Computed values

Ta2WCN2 (Pm, no. 6) by PBEsol → DOS within ~0.2 eV of EF 0.146 states/eV per atom, arithmetic mean of the Voigt and Reuss shear moduli 184.3 GPa, isotropic Young's modulus in the Voigt–Reuss–Hill (VRH) scheme 466.4 GPa, Drude plasma energy ħω_p averaged over directions 3.308 eV, direction-averaged ρλ 29.34 10⁻¹⁶ Ω m², Poisson's ratio νH in the Hill approximation 0.265
Zr2CuZn (P4/mmm, no. 123) by r2SCAN → DOS within ~0.2 eV of EF 0.966 states/eV per atom, average vF 2.514 10⁵ m/s
TaWMo2N4 (Amm2, no. 38) by WC → DOS within ~0.2 eV of EF 0.428 states/eV per atom
Ti2Pt2Ni2InAl (P-4m2), +0.5% uniaxial strain along [001] by PBEsol → DOS within ~0.2 eV of EF 0.805 states/eV per atom, ΔE vs. the undeformed cell 0.074 meV/atom, σ_uniaxial (tensile > 0) 0.251 GPa
Au2InSn2Sb (P-4m2, no. 115) by HISS → DOS within ~0.2 eV of EF 0.343 states/eV per atom
Mo7Au (P4/mmm) by LAK → DOS within ~0.2 eV of EF 0.835 states/eV per atom
NbNiPt2 (Pmmn, no. 59) by HSEsol → DOS within ~0.2 eV of EF 0.350 states/eV per atom
TaRhNi2 (P4/mmm, no. 123) by MS-PBEl → DOS within ~0.2 eV of EF 0.309 states/eV per atom, average vF 2.689 10⁵ m/s